Crystal & Space group & Theory & Remark & Length of lattice vector a [Å] \\
\hline
KLaSn$_2$O$_6$ & Fm$\bar{3}$m & DFT (PBE) & doubtful & 8.199 \\